First-principles data

crystal; symmetry; system; theory; remark; result; lab value
cubic ZnPd2Ag; Fm-3m; -; rSCAN; -; "density of states within about 0.2 eV of the Fermi level 0.190 states/eV per atom; mean Fermi velocity 9.497 10⁵ m/s"; -
orthorhombic CaCo2O3; Cmmm; -; PBEsol; -; net moment 0.5 μB per atom; -
monoclinic In2Hf2O7; C2/m; in the Ga2Hf2O7 lattice; GW (G₀W₀@HSE06); -; calculated smallest direct gap 3.570 eV; -
trigonal Hf2VS4Se2; P3m1; in the Mo2VS4Se2 lattice; PBEsol+DMFT; -; "largest lasting moment of a d shell in the paramagnet 0.531 μB; largest instantaneous moment of a d shell 1.862 μB; mass enhancement of the quasiparticles 1.504"; -
orthorhombic trifluorophosphine sulfide (PSF3); Pmn21; at a pressure of 8 GPa; HSE06+D3; -; mean electron mass 0.63 electron masses; -
monoclinic Cd3Mg2STe4; Cm; -; OFR2; -; calculated smallest direct gap 1.315 eV; -
monoclinic VMo3B4; Pm; -; optB88-vdW; -; density of states within about 0.4 eV of the Fermi level 0.521 states/eV per atom; -
rhombohedral PbIn2SnO6; R-3; at a pressure of 3 GPa; LDA; -; mean electron mass 0.28 electron masses; -
IrNTe; P21/c; -; r2SCAN; doubtful: two programs disagree under PBEsol; mean electron mass 0.64 electron masses; -
InGaMgSe4; R3m; -; SCAN+rVV10; doubtful: the gap is so narrow that the bands may be inverted; hole mass (harmonic mean over directions) 0.344 m_e; -
low quartz (silicon(IV) oxide); -; -; LAK; -; calculated band gap 6.6 eV; band gap 9.0 eV (quartz, approximate)
monoclinic Fe2CoPt3; P2/m; -; r2SCAN; -; "density of states within about 0.2 eV of the Fermi level 0.605 states/eV per atom; spin polarisation near the Fermi level -57.30 %; largest spin moment on one atom 3.336 μB"; -
cubic Re3Si; Fm-3m; -; PBEsol; -; volume 14 Å³ per atom; -
hexagonal In2N; P63mc; -; PET-OMat-S (machine-learned potential); -; energy of formation 0.3 eV per atom; -
orthorhombic ZrNiSi3; Cmmm; at a pressure of 12 GPa; HISS+SOC; -; volume 14 Å³ per atom; -
Ta4Mo3; C2/m; -; PET-OMAD-S (machine-learned potential); -; energy of formation -0.2 eV per atom; -
TaW6Al; R-3m; -; PET-OMat-S (machine-learned potential); -; energy of formation 0.0 eV per atom; -
Nb4W5Ta; P4/mmm; -; PET-OMat-S (machine-learned potential); -; bulk modulus 228 GPa; -
monoclinic Cu4Ag2Al9; C2/m; uniaxially strained by +1.5% along [010]; r2SCAN; -; volume 15 Å³ per atom; -
orpiment (arsenious sulfide); P21/c; -; rev-vdW-DF2; -; hole mass (harmonic mean over directions) 0.757 m_e; -
monoclinic Ti2NbWC3; Cm; -1.2% isotropic strain within the (001) plane; PBEsol; -; "energy relative to the unstrained cell 5.075 meV/atom; mean in-plane stress, positive in tension -6.084 GPa"; -
rhombohedral zinc monoselenide (ZnSe); R3m; +1.5% equibiaxial strain in (0001), other strain components zero; r2SCAN; -; "hole mass (harmonic mean over directions) 0.293 m_e; energy relative to the unstrained cell 4.586 meV/atom; mean in-plane stress, positive in tension 2.206 GPa"; unstrained ZnSe (zincblende, F-43m): hole mass 0.6 m_e (300 K)
Fe3CuN; Pm-3m; -; r2SCAN; -; energy of formation 0.0 eV per atom; -
tetragonal CdPbSeTe; P4/nmm; at a pressure of 2 GPa; MS-B86bl; doubtful; "reflectance at 589 nm 56.04 %; refractive index at 589 nm 5.034; extinction coefficient at 589 nm 3.066"; -